Simulation summary

| compound | symmetry | functional | Cs-site Vzz [×10²¹ V/m²] | Mg-site Vzz [×10²¹ V/m²] | Fe-site Vzz [×10²¹ V/m²] | C-site Vzz [×10²¹ V/m²] | EFG asymmetry (C) | N-site Vzz [×10²¹ V/m²] |
|---|---|---|---|---|---|---|---|---|
| Cs2MgFe(CN)6 | Fm-3m, #225 | DFT (r2SCAN) | 0.00 | 0.00 | 0.00 | -6.28 | 0.00 | -6.12 |